Compound  Space group  System  Theory  Remark  ¹⁷⁷Hf isotropic hyperfine parameter a_iso [MHz]  ¹⁷⁷Hf anisotropic hyperfine parameter b (A∥ = a + 2b) [MHz]
o-HfO₂  Pca2₁  defect pair of a H interstitial defect and Ti on the Hf site, charge -3, spin 1, about C1 symmetry, nucleus: Hf with 7 O at 2.06 to 2.23 Å, 3.37 Å from the atom with the most spin  HSE  hardly checked against measurements for such a metal; the electron may be partly the host's own; the isotropic part lacks core polarization  3.11  0.11